| Formula | Space group | Case | Method | Remark | ¹⁴N A-tensor eigenvalue of smallest magnitude [MHz] | Principal component of A(¹⁴N) with the second-largest magnitude [MHz] | Largest-magnitude principal value of the ¹⁴N hyperfine tensor [MHz] | Core-polarization correction to the ¹⁴N Fermi-contact hyperfine coupling [MHz] |
|---|---|---|---|---|---|---|---|---|
| w-AlN | - | vacancy–H defect pair (V_{Al}–H_{i}), charge -1, spin 1/2, about Cs symmetry, nucleus: N with 3 Al at 1.80 to 1.82 Å, 3.36 Å from the atom with the most spin, mean of 2 alike | HSE | - | 2.37 | 2.40 | 9.87 | -2.37 |
| wurtzite GaN | No. 186 | As replacing Ga, charge +1, spin 1/2, about C3v symmetry, nucleus: N with 4 Ga at 1.93 to 1.95 Å, 3.05 Å from the atom with the most spin, mean of 3 alike | HSE | this charge is never the stable one | 4.43 | 4.45 | 6.29 | -0.47 |
| β-N4Si3 | - | interstitial Fe, charge +1, spin 3/2, about S6 symmetry, nucleus: N with 3 Si at 1.75 to 1.76 Å, 2.44 Å from the atom with the most spin, mean of 6 alike | HSE | - | 1.77 | 1.79 | 3.65 | -0.22 |